First-principles data

formula & space group & system & functional & remark & result \\
\hline
diamond cubic Si & Fd-3m & Au on Si's site next to interstitial H, net spin 1 μB at charge +1 and 2 μB at charge 0 & HSE06 & the spin is unsure; from an extrapolated curve; such barriers missed their lab check, and real ones can be far lower & classical capture barrier from the configuration-coordinate curves (hole capture at charge 0) 0.06 eV \\
β-Si₃N₄ & P6₃/m & V_N–Ge_Si, on N bonded to 3 Si at 1.73 Å on average, magnetization 1 μB per cell at charge 0 and 0 μB per cell at charge -1, not the lowest-energy form at charge -1 & DD-r2SCAN & from an extrapolated curve; such barriers missed their lab check, and real ones can be far lower & classical capture barrier from the configuration-coordinate curves (electron capture at charge 0) 1.18 eV \\
monoclinic HfO2 & P21/c & Y on Hf's site, net spin 1 μB at charge 0 and 0 μB at charge -1 & DD-r2SCAN & the same atoms are lower as another defect; the carrier changes its orbital on the way; the host also self-traps holes; from an extrapolated curve; such barriers missed their lab check, and real ones can be far lower & classical capture barrier from the configuration-coordinate curves (hole capture at charge -1) 0.01 eV; Marcus capture barrier (hole capture at charge -1) 0.02 eV \\
4H-SiC & P6₃mc & V_C center, quasi-cubic (k) C site, total magnetic moment 1 μB for q = +1 and 0 μB for q = 0, metastable configuration for q = 0 & HSE06 & from an extrapolated curve; such barriers missed their lab check, and real ones can be far lower & classical capture barrier from the configuration-coordinate curves (electron capture at charge +1) 0.29 eV \\
monoclinic ZrO₂ & P2₁/c & Rh_Zr center, net magnetization 1 μB (q = 0), 0 μB (q = -1) & r²SCAN & such barriers missed their lab check, and real ones can be far lower & classical capture barrier from the configuration-coordinate curves (electron capture at charge 0) 1.37 eV; Marcus capture barrier (electron capture at charge 0) 1.49 eV \\
hexagonal GaN & - & Hᵢ–V_N, net magnetization 0 μB (q = +2), 1 μB (q = +1) & HISS & one charge is never the lowest (negative U); one vibration describes it poorly; from an extrapolated curve; such barriers missed their lab check, and real ones can be far lower & classical capture barrier from the configuration-coordinate curves (electron capture at charge +2) 0.00 eV; Marcus capture barrier (electron capture at charge +2) 0.01 eV; Marcus capture barrier (hole capture at charge +1) 0.65 eV \\
α-quartz SiO₂ & - & Feᵢ center, net magnetization 4 μB (q = +2), 3 μB (q = +1) & r²SCAN & the carrier changes its orbital on the way; a real capture probably passes through an excited state; one vibration describes it poorly; from an extrapolated curve; such barriers missed their lab check, and real ones can be far lower & classical capture barrier from the configuration-coordinate curves (hole capture at charge +1) 0.71 eV \\
bixbyite In₂O₃ & Ia3̄ & Cu_In center, 6-fold O-coordinated In site, mean distance 2.18 Å, total magnetic moment 3 μB for q = +1 and 2 μB for q = 0 & HISS & the spin is unsure; the carrier changes its orbital on the way; the host also self-traps holes; from an extrapolated curve; such barriers missed their lab check, and real ones can be far lower & classical capture barrier from the configuration-coordinate curves (hole capture at charge 0) 0.02 eV \\
monoclinic InGaZnO₄ & P2/m & V_O center, cations ordered, O site, first shell of 1 Ga + 3 In with mean distance 2.15 Å, m_tot = 0 μB at q = +2 and 1 μB at q = +1, metastable (not lowest-energy) state at q = +1 & HISS & one charge is never the lowest (negative U); such barriers missed their lab check, and real ones can be far lower & classical capture barrier from the configuration-coordinate curves (hole capture at charge +1) 1.35 eV \\
β-Ga₂O₃ & C2/m & N_O center, 3-fold Ga-coordinated O site, mean distance 1.87 Å, total magnetic moment 0 μB for q = +1 and 1 μB for q = 0 & r²SCAN & a lower electronic state was found; from an extrapolated curve; such barriers missed their lab check, and real ones can be far lower & classical capture barrier from the configuration-coordinate curves (electron capture at charge +1) 0.12 eV \\
α-Al₂O₃ & R3̄c & Sb_Al center, total spin moment of 1 μB in the -3 charge state and 0 μB in the -4 charge state, with a metastable structure in the -3 charge state & HSE06 & one charge is never the lowest (negative U); an unsure charge correction; the carrier changes its orbital on the way; such barriers missed their lab check, and real ones can be far lower & classical capture barrier from the configuration-coordinate curves (electron capture at charge -3) 0.07 eV; Marcus capture barrier (electron capture at charge -3) 0.06 eV \\